CuCoV2Sc2 (P4/mmm, no. 123) was studied in PET-OMat-S (machine-learned potential) (remark: without LO-TO splitting), where its highest phonon wavenumber at q = 0 (without LO–TO splitting) equals 239 cm^-1.